Computed values

vacancy-ordered double perovskite K2TiCl6 (Fm-3m) by HSE06 hybrid DFT => computed least direct gap 3.40 eV, computed band gap with spin-orbit coupling 3.37 eV